DFT results

ωB97X-D3(BJ) gives gaseous GeCl3(NEt2) (name: trichloro(diethylamino)germane) a shortest Ge-Cl distance (center to ligand) of 2.120 Å, a longest Ge-Cl distance (center to ligand) of 2.139 Å, a Ge-N distance of 1.794 Å, a smallest Cl-Ge-Cl angle of 106 degrees, a largest Cl-Ge-Cl angle of 109 degrees and a smallest Cl-Ge-N angle of 110 degrees.
PBE0-D3(BJ) gives gaseous GeCl4(PMe3) a shortest Ge-Cl distance (centre to ligand) of 2.190 Å, a longest Ge-Cl distance (centre to ligand) of 2.204 Å, a Ge-P distance (centre to ligand) of 2.446 Å, an intrinsic atomic orbital charge on the central Ge of 0.88 e and a Bader charge on the central Ge of 1.86 e.
ωB97X-D3(BJ) predicts that gaseous GeCl2(PMe3)⁻ (doublet, anion of: dichloro(trimethylphosphine)germanium) has a shortest Ge-Cl distance (center to ligand) of 2.504 Å, a longest Ge-Cl distance (center to ligand) of 2.841 Å, a Ge-P distance of 2.414 Å, a Cl-Ge-Cl angle of 161 degrees, a smallest Cl-Ge-P angle of 74 degrees and a largest Cl-Ge-P angle of 88 degrees.
ωB97X-D3(BJ) predicts that gaseous GeCl2(NMe2)⁻ (singlet, anion of: dichloro(dimethylamido)germanium) has a shortest Ge-Cl distance (center to ligand) of 2.306 Å, a longest Ge-Cl distance (center to ligand) of 2.361 Å, a Ge-N distance of 1.896 Å, a Cl-Ge-Cl angle of 96 degrees, a smallest Cl-Ge-N angle of 96 degrees and a largest Cl-Ge-N angle of 97 degrees.
ωB97X-D3(BJ) gives gaseous GeCl3(dmae)⁻ (doublet, rearranged, anion of: trichloro(2-dimethylaminoethoxy)germane) a shortest Ge-Cl distance of 2.237 Å, a Ge-O distance of 1.806 Å and a Ge-N distance of 2.808 Å.
ωB97X-D3(BJ) gives gaseous GeCl3(OiPr)⁻ (doublet, anion of: trichloro(isopropoxy)germane) a shortest Ge-Cl distance (center to ligand) of 2.245 Å, a longest Ge-Cl distance (center to ligand) of 2.388 Å, a Ge-O distance of 1.791 Å, a smallest Cl-Ge-Cl angle of 100 degrees, a largest Cl-Ge-Cl angle of 150 degrees and a smallest Cl-Ge-O angle of 95 degrees.
ωB97X-D3(BJ) predicts that gaseous GeCl3(NCO)⁺ (doublet, cation of: trichloro(isocyanato)germane) has a shortest Ge-Cl distance (center to ligand) of 2.060 Å, a longest Ge-Cl distance (center to ligand) of 2.081 Å, a Ge-N distance of 1.987 Å, a smallest Cl-Ge-Cl angle of 116 degrees, a largest Cl-Ge-Cl angle of 117 degrees and a smallest Cl-Ge-N angle of 94 degrees.
PBE0-D3(BJ) predicts that gaseous GeCl4(NCMe) (NCMe: acetonitrile) has a shortest Ge-Cl distance (centre to ligand) of 2.101 Å, a longest Ge-Cl distance (centre to ligand) of 2.116 Å, a Ge-N distance (centre to ligand) of 3.869 Å, an intrinsic atomic orbital charge on the central Ge of 1.03 e and a Bader charge on the central Ge of 1.99 e.
ωB97X-D3(BJ) predicts that gaseous GeCl2(SMe2)⁺ (doublet, cation of: dichloro(dimethyl sulfide)germanium) has a shortest Ge-Cl distance (center to ligand) of 2.106 Å, a longest Ge-Cl distance (center to ligand) of 2.116 Å, a Ge-S distance of 2.346 Å, a Cl-Ge-Cl angle of 112 degrees, a smallest Cl-Ge-S angle of 101 degrees and a largest Cl-Ge-S angle of 104 degrees.
ωB97X-D3(BJ) predicts that gaseous GeCl4(NMe3)⁻ (doublet, in loosely held pieces, anion of: tetrachloro(trimethylamine)germanium) has a shortest Ge-Cl distance of 2.224 Å and a Ge-N distance of 2.763 Å.
PBE0-D3(BJ) predicts that gaseous GeCl3(OMe) has a shortest Ge-Cl distance (centre to ligand) of 2.105 Å, a longest Ge-Cl distance (centre to ligand) of 2.124 Å, a Ge-O distance (centre to ligand) of 1.738 Å, an intrinsic atomic orbital charge on the central Ge of 1.20 e and a Bader charge on the central Ge of 2.12 e.
ωB97X-D3(BJ) gives gaseous GeCl4(PMe3)⁻ (doublet, anion of: tetrachloro(trimethylphosphine)germanium) a shortest Ge-Cl distance (center to ligand) of 2.243 Å, a longest Ge-Cl distance (center to ligand) of 2.420 Å, a Ge-P distance of 2.591 Å, a smallest Cl-Ge-Cl angle of 96 degrees, a largest Cl-Ge-Cl angle of 153 degrees and a smallest Cl-Ge-P angle of 82 degrees.